Computed values

Q: What does binary-encounter-Bethe (BEB) theory on G0W0 levels//ωB97X-D3(BJ) give for gaseous CuCl(CO) (name: carbonylchlorocopper) (remark: not checked against measurements)?
A: The total electron ionization (EI) cross-section maximum is 9.46 Å² and the electron energy at the peak of the ionisation cross section is 98 eV.

Task: estimate the binary-encounter-Bethe (BEB) theory on G0W0 levels//ωB97X-D3(BJ) result for gaseous OCH2CF3 (name: 2,2,2-trifluoroethoxyl radical) (remark: this method missed its lab check).
Answer: total electron ionization (EI) cross-section maximum 8.74 Å²

Q: What does binary-encounter-Bethe (BEB) theory on G0W0 levels//ωB97X-D3(BJ) give for gaseous CoCl2(py) (name: dichloro(pyridine)cobalt) (remark: not checked against measurements)?
A: The total electron ionization (EI) cross-section maximum is 22.3 Å² and the electron energy at the peak of the ionisation cross section is 80 eV.

Task: estimate the binary-encounter-Bethe (BEB) theory on Hartree-Fock orbitals with an ωB97M-V threshold result for gaseous InCl3(OMe2) (name: trichloro(dimethyl ether)indium) (remark: this method missed its lab check).
Answer: total electron ionization (EI) cross-section maximum 19.5 Å²